Crystal & Space group & Case & Method & Remark & Result \\
\hline
Al4NiLa2Ge2 & I4/mmm, no. 139 & substitutional Sr on the La site (Sr(La)), 1 in 8 & DFT (PBEsol) & doubtful: it relaxed to a cell whose proportions differ from the given one's by over 8% & N(E) within ~0.4 eV of EF 0.445 states/eV per atom \\
CuCoTi & P4/nmm, no. 129 & - & DFT (r2SCAN) & - & N(E) within ~0.4 eV of EF 0.522 states/eV per atom; spin polarization P close to the Fermi level -31.00 %; largest on-site spin moment 1.265 Bohr magnetons \\
Pt2Pd3 & I4/mmm & - & hybrid DFT (HSE06) & - & N(E) within ~0.4 eV of EF 1.208 states/eV per atom \\
SnGe3Si10 & R3m & C substituting for Si (site 7 of 10), 1 in 30 & DFT (PBEsol) & - & N(E) within ~0.4 eV of EF 0.110 states/eV per atom \\
L12 Rh3Ta & - & substitutional Cr on the Rh site (Cr(Rh)), 1 in 24 & DFT (PBEsol) & - & N(E) within ~0.4 eV of EF 0.616 states/eV per atom; spin polarization P close to the Fermi level 2.13 %; largest on-site spin moment 2.237 Bohr magnetons \\
MnNiZnCd5 & Amm2 & - & DFT (r2SCAN) & - & N(E) within ~0.4 eV of EF 0.389 states/eV per atom; spin polarization P close to the Fermi level -29.71 %; largest on-site spin moment 3.856 Bohr magnetons \\
ScYAsSe & R3m, no. 160 & - & DFT (PBEsol) & - & N(E) within ~0.4 eV of EF 0.458 states/eV per atom \\
Al3RuHf2 & R-3m, no. 166 & neutral Hf vacancy defect (Vac(Hf)), 24-atom cell & hybrid DFT (HSE06) & - & N(E) within ~0.4 eV of EF 0.492 states/eV per atom \\